Simulation summary

normal spinel MgAl2O4, point defect P_Al
functional: G₀W₀@r2SCAN + r2SCAN relaxation energies
remark: the host's gap may be too narrow; not converged with the cell's size; not checked against measurements
transition level (0/2+) above E_v: 5.49 eV

In-Zn-O in the amorphous phase (In:Zn at. ratio 1:3), In atom (with a share of the trapped electrons; neighbours O at 2.12, 2.23, 2.26, 2.26 and 2.45 Å; nearest metal In at 3.04 Å; 2.0 Å from the defect) at an O vacancy (charge 0; the missing O was bonded to 2 In and 2 Zn; nearest metals In at 1.5 Å, In at 2.0 Å, Zn at 2.5 Å, Zn at 2.9 Å and Zn at 3.0 Å)
functional: DFT-r2SCAN
remark: a learned potential made the glass; includes a lasting rearrangement of the glass
defect-induced increase in the s-electron population of the atom's sphere: 0.07

CHCCCHCO* → CHCCCHC* + O* on Ir(100)
functional: harmonic transition-state theory on rev-vdW-DF2
remark: this method missed its lab check on barriers
decadic logarithm of the forward rate coefficient in s⁻¹ at 200 °C: 2.4
decadic logarithm of the forward rate coefficient in s⁻¹ at 300 °C: 4.1
decadic logarithm of the forward rate coefficient in s⁻¹ at 400 °C: 5.3
log₁₀(k_−1/s⁻¹), reverse step, per site with θ = 1 for each reacting adsorbate, T = 300 °C: 7.3

AlI3 adsorbed on Al/Rh-terminated RhAl(110) precovered with 15.8 Rh per nm², 1.01 nm² cell
functional: rev-vdW-DF2
remark: the surface itself rearranges; a bond is so stretched that an adsorbate may be little more than its pieces; an adsorbed state may be short-lived; it may split as it lands; a ligand has nearly left the adsorbed molecule
d(Al_ads–Rh_surf), shortest: 2.40 Å
d(I_ads–Rh_surf), shortest: 2.61 Å
maximum Al-I bond length within the adsorbate: 3.13 Å

V_O complex with 2 N replacing 2 neighboring O, near the a-HfO2/a-InGaZn4O7 interface, z = 0.6 Å into amorphous InGaZn4O7, with z = 0 at interface 1
functional: DFT-r2SCAN
remark: one site in one model; the glass itself may hold the carrier; involves a charge at which two N have bonded as N2 or its anion; the defect moves or rebonds away from this site; includes a wider rearrangement of the stack; an unsure charge correction; the same calculation in HSE06 missed its lab check
trap energy E_T − E_V for the +6/+2 transition, with respect to the a-InGaZn4O7 valence band: 0.75 eV

NiSi in Pnma, orthorhombic, Mg randomly substituted for Si, 12.0 defects per 100 lattice sites, i.e. 24% of the Si sublattice, static lattice, directionally averaged
functional: r2SCAN + Kubo-Greenwood on PBEsol geometries
remark: a cell changed shape, which a film might not allow
electrical resistivity in the T → 0 limit: 110 μΩ-cm
ρ_res/c (c = defect concentration): 9.2 μΩ cm per % of sites

HfAl in Cmcm, orthorhombic, additional atom of hafnium, on an Al site, having kicked out the Al atom
functional: PBEsol + dilute-defect thermodynamics
remark: not checked against measurements; may depend on the cell's size
low-T effective defect formation energy, E_f^eff, for the on-stoichiometry crystal: 3.86 eV

Pb adatom on Os(0001)
functional: r2SCAN+rVV10
d_min(adatom–Os) at the lowest-energy adsorption site: 2.87 Å
adatom height at the lowest-energy site, relative to the outermost atom of the clean surface: 2.37 Å
Bader charge at the preferred adsorption site: 0.48 e
magnitude of the adatom's Hirshfeld magnetic moment (spin only) at the lowest-energy site: 0.00 Bohr magnetons
hcp−fcc hollow-site energy difference: -0.057 eV